crystal	symmetry	system	theory	result
Ag2Cu3NiSn2	R3m, no. 160	-	DFT (r2SCAN)	electronic density of states near the Fermi level (within about 0.2 eV) 0.312 states/eV per atom
ReSTe	R3m, no. 160	-	PBE+D3(BJ)	electronic density of states near the Fermi level (within about 0.2 eV) 0.807 states/eV per atom; mean Fermi velocity ⟨v_F⟩ 2.931 10⁵ m/s; Hill shear modulus 23.55 GPa; aggregate Young's modulus Y (VRH) 61.75 GPa; c11 136.8 GPa; c12 18.72 GPa
D0a NbNi3	-	+1.2% biaxial strain in the (010) plane	AM05	electronic density of states near the Fermi level (within about 0.2 eV) 0.658 states/eV per atom
Ga4AsSb3	Cmmm, no. 65	on the lattice of In4AsSb3	DFT (PBEsol)	electronic density of states near the Fermi level (within about 0.2 eV) 0.523 states/eV per atom